{"formula": "Rb5 S6 U1", "sg": "C2/m, monoclinic", "xc": "HSE06", "theoretical band gap [eV]": 0.19}
{"formula": "Co3 Ga2 Pr1", "sg": "P6/mmm, hexagonal", "xc": "r2SCAN", "heat of formation [eV per atom]": -0.24}